Q: What does rev-vdW-DF2 give for triclinic K$_{4}$H$_{4}$Te$_{3}$S (P1) (remark: doubtful: it includes the strain energy of another functional's geometry)?
A: The energy of mixing from KHTe and KHS in the P1 structure is 10.86 meV/atom.